ε-tantalum nitride in P-62m; r²SCAN+rVV10; DOS at the Fermi level: 0.084 states/eV per atom
Cd2Bi2Te5 in P-3m1, uniaxial strain ε = -0.75% along [1-100]; rev-vdW-DF2 (remark: doubtful); density of states within about 0.2 eV of the Fermi energy: 0.095 states/eV per atom
MnFeCo3Ni3 in P-4m2, biaxially strained by +3.6% in the (001) plane; MEAM (force field); mean atomic volume: 11.6 Å³/atom
CuPt-ordered In2PAs in R3m, +1% biaxial strain in the (0001) plane; GGA-PBE (remark: doubtful: the gap is so narrow that the bands may be crossed or inverted); calculated E_gap: 0.07 eV